The recoil ejection of AlF from the surface of initially bare α-Al2O3(0001), then modified (O replaced by 2 F: 7.3 per nm²) (kick along the outward normal to the group AlF as a whole, which has 1 Al-O and 2 Al-F bonds to the surface and whose Al lies 0.88 Å below the highest atom, 1.37 nm² cell at 0 K) was studied in r2SCAN (remark: on a coarse k-mesh that may miss the band edges), where its calculated band gap Eg of the slab prior to recoil equals 5.52 eV.
The recoil ejection of Al from the surface of AlN(0001), with three F for every four top Al atoms (kick along the outward normal to the Al atom, which has 3 Al-N and 2 Al-F bonds to the surface and lies 1.69 Å below the highest atom, 1.00 nm² cell at 0 K) was studied in r2SCAN (remark: on a coarse k-mesh that may miss the band edges), where its calculated band gap Eg of the slab prior to recoil equals 3.96 eV.
Within r2SCAN, the recoil ejection of O from the surface of rearranged form of bare β-Ga2O3(010) (kick along the outward normal to the O atom, which has 3 O-Ga bonds to the surface and lies 1.53 Å below the highest atom, 1.37 nm² cell at 0 K) (remark: on a coarse k-mesh that may miss the band edges) is found to have a calculated band gap Eg of the slab prior to recoil of 1.99 eV.